Formula  System  Theory  Remark  Result
a-SiO2 slab with 4.1 surface OH per nm²  reaction [C4H10O2Si]H* + Ru(EtCp)2 → [C4H10O2Si]Ru(EtCp)* + EtCpH (Ru(EtCp)2 = bis(ethylcyclopentadienyl)ruthenium) at a full inhibitor layer of butyltrihydroxysilane (bound by Si(nBu)(OH)3 + H* → SiC4H11O2* + H2O; 2.8 per nm²), 1.45 nm² cell, gas at 10 Pa  transition-state theory on optB88-vdW//r²SCAN+rVV10  not checked against measurements; one patch of a glass that a learned potential made; the slab has a lower form; with estimated vibrations  log10 of the net turnover frequency in s⁻¹ at 150 °C, neglecting competing reactions -13.5; log10 of the net turnover frequency in s⁻¹ at 250 °C, neglecting competing reactions -10.6; log10 of the net turnover frequency in s⁻¹ at 350 °C, neglecting competing reactions -9.2
amorphous HfO2 with 6.7 OH per nm²  reaction O-H* + HfCpCl3 → O-Hf(C5H5)Cl2* + HCl (HfCpCl3 = trichloro(cyclopentadienyl)hafnium) at a full inhibitor layer of aniline (bound by aniline + OH* → C6H6N* + H2O; 4.2 per nm²), less one molecule per cell,, 1.19 nm² cell, gas at 10 Pa  transition-state theory on HSE06-D3(BJ)//r²SCAN+rVV10  not checked against measurements; from a constrained structure, not a true saddle; one patch of a glass that a learned potential made; other bonds change too; the true top may be higher; with estimated vibrations  log10 of the net turnover frequency in s⁻¹ at 150 °C, neglecting competing reactions -5.4; log10 of the net turnover frequency in s⁻¹ at 250 °C, neglecting competing reactions -5.0; log10 of the net turnover frequency in s⁻¹ at 350 °C, neglecting competing reactions -4.6
clean TiN(100)  reaction ZrCp(NMe2)3 → Zr(NMe2)3* + C5H5* (ZrCp(NMe2)3 = (cyclopentadienyl)tris(dimethylamido)zirconium), 1.16 nm² cell, gas at 10 Pa  transition-state theory on optB88-vdW//r²SCAN+rVV10  r2SCAN+rVV10 missed its lab check on sticking probabilities; crowded by its periodic images; from a constrained structure, not a true saddle; the product can fall back, so it assumes a further step that takes 1 s; with estimated vibrations  log10 of the net turnover frequency in s⁻¹ at 150 °C, neglecting competing reactions -0.5; log10 of the net turnover frequency in s⁻¹ at 250 °C, neglecting competing reactions 0.1; log10 of the net turnover frequency in s⁻¹ at 350 °C, neglecting competing reactions -1.8; log10 of the net turnover frequency in s⁻¹ at 450 °C, neglecting competing reactions -4.0
W(110) (clean surface)  reaction Hf(NMe2)4 → Hf(NMe2)3* + NMe2* (Hf(NMe2)4 = tetrakis(dimethylamido)hafnium) at a full inhibitor layer of dichlorodimethylsilane (bound by SiMe2Cl2 → SiC2H6* + 2 Cl*; 2.0 per nm²), 1.48 nm² cell, gas at 10 Pa  transition-state theory on r²SCAN+rVV10  not checked against measurements; the inhibitors move aside, over an unknown barrier; the product can fall back, so it assumes a further step that takes 1 s; with estimated vibrations  log10 of the net turnover frequency in s⁻¹ at 150 °C, neglecting competing reactions -6.9; log10 of the net turnover frequency in s⁻¹ at 250 °C, neglecting competing reactions -9.1; log10 of the net turnover frequency in s⁻¹ at 350 °C, neglecting competing reactions -10.8
bare Ru(0001)  reaction Ru-[C4H10Si]* + HfCl4 → Ru-HfCl3* + [C4H10Si]Cl at a full inhibitor layer of butylsilane (bound by SiH3(nBu) → SiC4H10* + H2; 6.3 per nm²), 1.57 nm² cell, gas at 10 Pa  transition-state theory on r²SCAN+rVV10  not checked against measurements; from a constrained structure, not a true saddle; the final products' energy is unknown; the reference layer relaxed to a lower form; with estimated vibrations  log10 of the net turnover frequency in s⁻¹ at 150 °C, neglecting competing reactions -57.5; log10 of the net turnover frequency in s⁻¹ at 250 °C, neglecting competing reactions -46.6; log10 of the net turnover frequency in s⁻¹ at 350 °C, neglecting competing reactions -39.2
Cu(111) (clean surface)  reaction [C5H4N]* + HfCp2Me2 → Me* + [C5H4N]Hf(C5H5)2Me* (HfCp2Me2 = bis(cyclopentadienyl)dimethylhafnium) at a full inhibitor layer of pyridine (bound by pyridine → C5H4N* + ½ H2; 4.7 per nm²), less one molecule per cell,, 1.48 nm² cell, gas at 10 Pa  transition-state theory on r²SCAN+rVV10  not checked against measurements; an unconfirmed saddle; the product can fall back, so it assumes a further step that takes 1 s; with estimated vibrations  log10 of the net turnover frequency in s⁻¹ at 150 °C, neglecting competing reactions -27.0; log10 of the net turnover frequency in s⁻¹ at 250 °C, neglecting competing reactions -24.6; log10 of the net turnover frequency in s⁻¹ at 350 °C, neglecting competing reactions -22.9